Calculated properties

We ran HSE06 on vanadium (V, which isn't a vacancy) on Ge's site in rutile GeO2 (P42/mnm) (charge 0, spin 1/2, about D2h symmetry, nucleus: V with 6 O at 1.91 to 1.92 Å, part of the defect and with the most spin) (remark: not checked against measurements) and found that its quadrupole coupling eQVzz/h of ⁵¹V is -10.9 MHz and its field-gradient asymmetry η is 0.27.